{"formula": "FeZnCu₄Ge₂S₈", "sg": "Amm2, #38", "xc": "DFT-r2SCAN", "average phonon frequency of the Cu atoms [cm^-1]": 122, "average phonon frequency of the Zn atoms [cm^-1]": 142, "average phonon frequency of the Fe atoms [cm^-1]": 177, "average phonon frequency of the Ge atoms [cm^-1]": 200, "average phonon frequency of the S atoms [cm^-1]": 276}
{"formula": "Nb₃CaO₆", "sg": "Immm, #71", "xc": "DFT-r2SCAN", "average phonon frequency [cm^-1]": 350, "ΘD from the first moment of the phonon DOS [K]": 672, "largest phonon band gap [cm^-1]": 0, "vibrational zero-point energy [meV atom⁻¹]": 65.1, "heat capacity per unit mass at constant volume and 298 K [J/g·K]": 0.467}
{"formula": "I-WCu₂Se₄", "xc": "r2SCAN+rVV10", "average phonon frequency of the Cu atoms [cm^-1]": 150, "average phonon frequency of the W atoms [cm^-1]": 171, "average phonon frequency of the Se atoms [cm^-1]": 163}
{"formula": "BeK₂O₂", "sg": "P2₁/c, #14", "xc": "DFT-r2SCAN", "average phonon frequency of the K atoms [cm^-1]": 134, "average phonon frequency of the Be atoms [cm^-1]": 716, "average phonon frequency of the O atoms [cm^-1]": 368}
{"formula": "IrO2", "sg": "Pa-3", "xc": "DFT-r2SCAN", "average phonon frequency [cm^-1]": 434, "ΘD from the first moment of the phonon DOS [K]": 832, "largest phonon band gap [cm^-1]": 110, "vibrational zero-point energy [meV atom⁻¹]": 80.7, "heat capacity per unit mass at constant volume and 298 K [J/g·K]": 0.230}
{"formula": "WSrF₆", "sg": "P1̄, #2", "xc": "r2SCAN+U", "average phonon frequency of the Sr atoms [cm^-1]": 132, "average phonon frequency of the W atoms [cm^-1]": 173, "average phonon frequency of the F atoms [cm^-1]": 294}
{"formula": "Sr₅As₂OSe", "sg": "Cmc2₁, #36", "xc": "r2SCAN+rVV10", "average phonon frequency of the Sr atoms [cm^-1]": 117, "average phonon frequency of the As atoms [cm^-1]": 119, "average phonon frequency of the O atoms [cm^-1]": 324, "average phonon frequency of the Se atoms [cm^-1]": 126}
{"formula": "Mn₂FeP₃O₁₂", "sg": "C2/c, #15", "xc": "r2SCAN+U", "average phonon frequency of the Mn atoms [cm^-1]": 285, "average phonon frequency of the Fe atoms [cm^-1]": 198, "average phonon frequency of the P atoms [cm^-1]": 635, "average phonon frequency of the O atoms [cm^-1]": 501}
{"formula": "CoSiF₆", "sg": "R3̄, #148", "xc": "r2SCAN+U", "average phonon frequency of the Co atoms [cm^-1]": 215, "average phonon frequency of the Si atoms [cm^-1]": 565, "average phonon frequency of the F atoms [cm^-1]": 366}
{"formula": "AgPd₅P", "sg": "P4/mmm, #123", "xc": "DFT-r2SCAN", "average phonon frequency of the Pd atoms [cm^-1]": 135, "average phonon frequency of the Ag atoms [cm^-1]": 133, "average phonon frequency of the P atoms [cm^-1]": 269}
{"formula": "RuLi₃O₄", "sg": "P2/c, #13", "xc": "DFT-r2SCAN", "average phonon frequency of the Li atoms [cm^-1]": 341, "average phonon frequency of the Ru atoms [cm^-1]": 259, "average phonon frequency of the O atoms [cm^-1]": 432}
{"formula": "Mg3PdO2(BO3)2", "sg": "C2/m", "xc": "DFT-r2SCAN", "average phonon frequency of the Mg atoms [cm^-1]": 326, "average phonon frequency of the Pd atoms [cm^-1]": 275, "average phonon frequency of the B atoms [cm^-1]": 896, "average phonon frequency of the O atoms [cm^-1]": 517}
{"formula": "CsSmZnTe3", "sg": "Cmcm", "xc": "r2SCAN+rVV10", "average phonon frequency of the Cs atoms [cm^-1]": 54, "average phonon frequency of the Sm atoms [cm^-1]": 96, "average phonon frequency of the Zn atoms [cm^-1]": 123, "average phonon frequency of the Te atoms [cm^-1]": 98}
{"formula": "Rh₄Mg₈B", "sg": "Fd3̄m, #227", "xc": "DFT-r2SCAN", "average phonon frequency of the Mg atoms [cm^-1]": 219, "average phonon frequency of the Rh atoms [cm^-1]": 123, "average phonon frequency of the B atoms [cm^-1]": 514}
{"formula": "CsBiMo2O8", "sg": "P-3", "xc": "DFT-r2SCAN", "average phonon frequency of the Cs atoms [cm^-1]": 50, "average phonon frequency of the Bi atoms [cm^-1]": 96, "average phonon frequency of the Mo atoms [cm^-1]": 290, "average phonon frequency of the O atoms [cm^-1]": 388}
{"formula": "MgS2", "sg": "Pa-3", "xc": "DFT-r2SCAN", "average phonon frequency of the Mg atoms [cm^-1]": 239, "average phonon frequency of the S atoms [cm^-1]": 256}
{"formula": "salesite (CuIO₄H)", "xc": "r2SCAN+rVV10", "average phonon frequency of the Cu atoms [cm^-1]": 202, "average phonon frequency of the H atoms [cm^-1]": 1642, "average phonon frequency of the I atoms [cm^-1]": 195, "average phonon frequency of the O atoms [cm^-1]": 430}
{"formula": "TiK₂O₃", "sg": "Cmcm, #63", "xc": "DFT-r2SCAN", "average phonon frequency of the K atoms [cm^-1]": 134, "average phonon frequency of the Ti atoms [cm^-1]": 359, "average phonon frequency of the O atoms [cm^-1]": 392}
{"formula": "CuPt-ordered InAs₀.₅P₀.₅", "sg": "R3m, #160", "xc": "r2SCAN+rVV10", "average phonon frequency of the In atoms [cm^-1]": 122, "average phonon frequency of the As atoms [cm^-1]": 178, "average phonon frequency of the P atoms [cm^-1]": 284}
{"formula": "SrCu2O3", "sg": "Cmmm", "xc": "DFT-r2SCAN", "average phonon frequency of the Sr atoms [cm^-1]": 141, "average phonon frequency of the Cu atoms [cm^-1]": 220, "average phonon frequency of the O atoms [cm^-1]": 381}
{"formula": "InCdAgSe₃", "sg": "Cm, #8", "xc": "r2SCAN+rVV10", "average phonon frequency [cm^-1]": 122, "ΘD from the first moment of the phonon DOS [K]": 234, "largest phonon band gap [cm^-1]": 24, "vibrational zero-point energy [meV atom⁻¹]": 22.7, "heat capacity per unit mass at constant volume and 298 K [J/g·K]": 0.252}
{"formula": "PrTeCl", "sg": "P4/nmm, #129", "xc": "r2SCAN+rVV10", "average phonon frequency of the Pr atoms [cm^-1]": 104, "average phonon frequency of the Te atoms [cm^-1]": 101, "average phonon frequency of the Cl atoms [cm^-1]": 191}
{"formula": "Cu₃BiS₄", "sg": "I4̄2m, #121", "xc": "DFT-r2SCAN", "average phonon frequency of the Bi atoms [cm^-1]": 83, "average phonon frequency of the Cu atoms [cm^-1]": 127, "average phonon frequency of the S atoms [cm^-1]": 236}
{"formula": "MgBa₂B₆O₁₂", "sg": "R3̄, #148", "xc": "DFT-r2SCAN", "average phonon frequency of the Ba atoms [cm^-1]": 100, "average phonon frequency of the Mg atoms [cm^-1]": 298, "average phonon frequency of the B atoms [cm^-1]": 910, "average phonon frequency of the O atoms [cm^-1]": 524}